When Ti2Ga2SnGe (P4mm) is calculated with DFT (PBEsol), the unit-cell parameter a is 4.035 Å, the unit-cell parameter c is 6.483 Å, the mass density is 6.711 g/cm³, the mean nearest-neighbour (NN) spacing is 2.648 Å, the distance from tin to the closest atom in its first coordination shell is 2.603 Å and the largest Sn–ligand distance in the first coordination shell is 2.871 Å. When Na8InHg3Pb4 (P-6m2) is calculated with DFT (PBE), the unit-cell parameter a is 5.254 Å, the unit-cell parameter c is 20.39 Å, the mass density is 5.891 g/cm³ and the mean nearest-neighbour (NN) spacing is 3.207 Å. When AuAl2 (Fm-3m) is measured, a = 6.01 Å (fluorite type) and the density is 7.71 g/cm³ (fcc, X-ray density from lattice constant). When purple gold (AuAl2) is calculated with DFT (PBEsol), the unit-cell parameter a is 6.000 Å, the mass density is 7.715 g/cm³ and the mean nearest-neighbour (NN) spacing is 2.598 Å. When Mg2Sn (Fm-3m) at ambient pressure is measured, a = 6.765 Å (300 K). When Mg2Sn (antifluorite, Fm-3m) at ambient pressure is measured, the density is 3.6 g/cm³. We ran DFT (PBE) on antifluorite Mg2Sn (Fm-3m) (at 2 GPa) and found that its unit-cell parameter a is 6.710 Å, its mass density is 3.679 g/cm³, its mean nearest-neighbour (NN) spacing is 2.906 Å, its distance from magnesium to the closest atom in its first coordination shell is 2.906 Å, its largest Mg–ligand distance in the first coordination shell is 2.906 Å and its dilatation ΔV/V is -4.348 %. When Ga4TeSe2S (P3m1) is calculated with PBE+D3(BJ), the unit-cell parameter a is 3.813 Å, the unit-cell parameter c is 15.84 Å, the mass density is 4.967 g/cm³ and the mean nearest-neighbour (NN) spacing is 2.467 Å. When Ba2ZrTiO6 (Pmm2) is calculated with DFT (PBE), the unit-cell parameter a is 4.139 Å, the lattice constant b is 8.186 Å, the unit-cell parameter c is 4.215 Å, the mass density is 5.927 g/cm³, the mean nearest-neighbour (NN) spacing is 2.156 Å and the distance from titanium to the closest atom in its first coordination shell is 1.820 Å. We ran DFT (PBEsol) on CaMgTe2Se8 (I-4) and found that its unit-cell parameter a is 6.302 Å, its unit-cell parameter c is 15.51 Å, its mass density is 5.131 g/cm³, its mean nearest-neighbour (NN) spacing is 2.703 Å, its distance from selenium to the closest atom in its first coordination shell is 2.677 Å and its largest Se–ligand distance in the first coordination shell is 3.407 Å. When InAlPSb (Pmm2) is calculated with DFT (PBEsol), the unit-cell parameter a is 4.205 Å, the lattice constant b is 4.272 Å, the unit-cell parameter c is 6.007 Å, the mass density is 4.532 g/cm³, the mean nearest-neighbour (NN) spacing is 2.522 Å and the distance from phosphorus to the closest atom in its first coordination shell is 2.437 Å.